{"compound": "trigonal Zn2Ag2Pb3P4", "space_group": "P-3m1", "method": "HSE12s", "computed electronic band gap [eV]": 0.00}
{"compound": "rhombohedral Mg3CdSe2Te2", "space_group": "R3m", "method": "MACE-MPA-0 (machine-learned potential)", "frequency of the lowest Γ-point optical mode (negative values denote imaginary frequencies) [cm-1]": 31.26}
{"compound": "orthorhombic NiMn3Fe4", "space_group": "Pmmm", "method": "PET-OMat-S (machine-learned potential)", "ΔE_f [eV/atom]": 0.10}
{"compound": "In2GaAlO6", "space_group": "Cm", "method": "SevenNet-0 (machine-learned potential)", "volume per atom [Å³/atom]": 12.3}